LAK on r2SCAN geometries gives an In atom (bonded to 5 O at 2.06 to 2.15 Å) in amorphous In-Zn-O with In:Zn = 5:1 (undefected host, quenched structure no. 3) (remark: such values missed their lab check, which had only other elements; a learned potential made the glass) a C_Q(¹¹⁵In) of 237 MHz. r2SCAN predicts that an In atom (bonded to 5 O; 3.42 Å from the defect) at interstitial H (charge -1; as H on metal; nearest metals Ga at 1.6 Å, In at 2.5 Å, In at 2.8 Å, In at 3.0 Å and Ga at 3.2 Å) in amorphous In-Ga-O with In:Ga = 2:1 (remark: such values missed their lab check, which had only other elements; a learned potential made the glass; usually not the lowest form at this charge) has a C_Q(¹¹⁵In) of -126 MHz and a quadrupolar asymmetry parameter ηQ of 0.85. LAK on r2SCAN geometries predicts that an In atom (bonded to 6 O; 2.30 Å from the defect) at an O vacancy (charge 0; the missing O was bonded to 4 In; nearest metals In at 1.7 Å, In at 2.0 Å, In at 2.3 Å, In at 2.7 Å and In at 3.4 Å) in amorphous-phase In2O3 (remark: such values missed their lab check, which had only other elements; a learned potential made the glass; the sign means little, as η is near 1) has a C_Q(¹¹⁵In) of 194 MHz. r2SCAN with semicore states gives an In atom (bonded to 6 O at 2.08 to 2.48 Å) in amorphous In-Ga-O with In:Ga = 3:1 (undefected host, quenched structure no. 7) (remark: such values missed their lab check, which had only other elements; a learned potential made the glass) a C_Q(¹¹⁵In) of 291 MHz. LAK on r2SCAN geometries gives an In atom (bonded to 5 O at 2.02 to 2.36 Å) in amorphous 10:1:1 indium-gallium-zinc oxide (undefected host, quenched structure no. 7) (remark: such values missed their lab check, which had only other elements; a learned potential made the glass) a C_Q(¹¹⁵In) of 307 MHz. LAK on r2SCAN geometries gives an In atom (with a share of the trapped electrons; neighbours O at 2.08, 2.10, 2.14 and 2.25 Å; nearest metal In at 2.84 Å; 4.87 Å from the defect) at interstitial H (charge -1; as a hydroxyl; nearest metals In at 2.5 Å, In at 2.5 Å, Zn at 2.5 Å, In at 2.6 Å and In at 2.7 Å) in amorphous 5:1:3 indium-gallium-zinc oxide (remark: such values missed their lab check, which had only other elements; a learned potential made the glass; it may ionize in a larger cell; metals trap two of the electrons, and in HSE06 such forms are almost never as stable as charge +1; includes a lasting rearrangement of the glass) a C_Q(¹¹⁵In) of -96 MHz and a quadrupolar asymmetry parameter ηQ of 0.71. r2SCAN predicts that an In atom (bonded to 4 O; 3.56 Å from the defect) at an O vacancy holding one H (charge +1; as H on metal; the missing O was bonded to 4 In; nearest metals In at 1.9 Å, In at 2.4 Å, In at 2.4 Å, In at 2.8 Å and Zn at 3.5 Å) in amorphous In-Zn oxide (In:Zn = 2:1) (remark: such values missed their lab check, which had only other elements; a learned potential made the glass) has a C_Q(¹¹⁵In) of 368 MHz and a quadrupolar asymmetry parameter ηQ of 0.15. r2SCAN with semicore states predicts that an In atom (bonded to 6 O at 2.06 to 2.32 Å) in amorphous 3:2:1 indium-gallium-zinc oxide (undefected host, quenched structure no. 7) (remark: such values missed their lab check, which had only other elements; a learned potential made the glass) has a C_Q(¹¹⁵In) of 247 MHz. HSE06 on r2SCAN geometries predicts that an In atom (with a share of the trapped electrons; neighbours O at 2.13, 2.15 and 2.16 Å; nearest metal Ga at 2.64 Å; 1.73 Å from the defect) at an O vacancy with one H 2.3 Å away (charge -1; as H on metal; the missing O was bonded to 1 In and 2 Ga; the metals nearest to the vacant site are Ga at 1.7 Å, In at 1.7 Å, Ga at 2.2 Å, Zn at 3.2 Å and In at 3.2 Å) in amorphous In-Ga-Zn oxide (In:Ga:Zn = 2:1:1) (remark: such values missed their lab check, which had only other elements; a learned potential made the glass; it may ionize in a larger cell; metals trap two of the electrons, and in HSE06 such forms are almost never as stable as charge +1) has a C_Q(¹¹⁵In) of 304 MHz and a quadrupolar asymmetry parameter ηQ of 0.81. LAK on r2SCAN geometries predicts that an In atom (bonded to 5 O at 2.07 to 2.17 Å) in amorphous In-Ga-O with In:Ga = 1:1 (undefected host, quenched structure no. 6) (remark: such values missed their lab check, which had only other elements; a learned potential made the glass) has a C_Q(¹¹⁵In) of 229 MHz. r2SCAN with semicore states gives an In atom (bonded to 5 O at 2.11 to 2.26 Å) in amorphous 2:1:2 indium-gallium-zinc oxide (undefected host, quenched structure no. 5) (remark: such values missed their lab check, which had only other elements; a learned potential made the glass) a C_Q(¹¹⁵In) of 268 MHz. HSE06 on r2SCAN geometries gives an In atom (bonded to 6 O; 2.69 Å from the defect) at interstitial H (charge -1; as a hydroxyl; nearest metals Ga at 2.3 Å, In at 2.7 Å, In at 2.8 Å, In at 3.1 Å and Ga at 3.2 Å) in amorphous 2:3:1 indium-gallium-zinc oxide (remark: such values missed their lab check, which had only other elements; a learned potential made the glass; it may ionize in a larger cell; metals trap two of the electrons, and in HSE06 such forms are almost never as stable as charge +1) a C_Q(¹¹⁵In) of -195 MHz. LAK on r2SCAN geometries gives an In atom (bonded to 5 O; to 6 O without the defect; 2.59 Å from the defect) at an O vacancy (charge 0; the missing O was bonded to 2 In, 1 Ga and 1 Zn; nearest metals Zn at 1.7 Å, Ga at 2.0 Å, In at 2.4 Å, In at 2.6 Å and Ga at 3.2 Å) in amorphous 4:1:1 indium-gallium-zinc oxide (remark: such values missed their lab check, which had only other elements; a learned potential made the glass; the sign means little, as η is near 1) a C_Q(¹¹⁵In) of 247 MHz. LAK on r2SCAN geometries predicts that an In atom (bonded to 5 O; 3.75 Å from the defect) at an O vacancy (charge 0; the missing O was bonded to 1 In and 3 Zn; nearest metals In at 1.5 Å, Zn at 1.9 Å, Zn at 2.2 Å, Zn at 2.9 Å and Zn at 3.3 Å) in amorphous In-Zn oxide (In:Zn = 1:1) (remark: such values missed their lab check, which had only other elements; a learned potential made the glass) has a C_Q(¹¹⁵In) of -108 MHz. LAK on r2SCAN geometries gives an In atom (bonded to 6 O; 3.85 Å from the defect) at interstitial H (charge -1; as H on metal; nearest metals In at 1.8 Å, In at 2.0 Å, Ga at 3.2 Å, Zn at 3.3 Å and Ga at 3.5 Å) in amorphous In-Ga-Zn oxide (In:Ga:Zn = 3:1:1) (remark: such values missed their lab check, which had only other elements; a learned potential made the glass; usually not the lowest form at this charge; the sign means little, as η is near 1) a C_Q(¹¹⁵In) of -151 MHz. r2SCAN gives an In atom (bonded to 5 O and 1 H; to 5 O without the defect; 2.45 Å from the defect) at interstitial H (charge -1; as H on metal; nearest metals Ga at 1.7 Å, In at 1.9 Å, In at 2.4 Å, Ga at 2.9 Å and Ga at 3.4 Å) in amorphous In-Ga-O with In:Ga = 1:2 (remark: such values missed their lab check, which had only other elements; a learned potential made the glass; usually not the lowest form at this charge) a C_Q(¹¹⁵In) of -190 MHz and a quadrupolar asymmetry parameter ηQ of 0.41.